Computed values

| Formula | Space group | Theory | E$_{exfol}$ [meV/Å^2] |
|---|---|---|---|
| NbSI$_{2}$ | P1 | r2SCAN+D4 | 11.8 |